First-principles data

adsorbed TaH2 on ε-TaN(10-11) (N termination); rev-vdW-DF2; minimum bond length from adsorbed-species tantalum to surface nitrogen: 2.01 Å; shortest bond between an Ta atom of the adsorbate and an Ta atom of the surface: 2.77 Å; minimum bond length from adsorbed-species hydrogen to surface tantalum: 1.93 Å; maximum Ta-H bond length within the adsorbate: 1.93 Å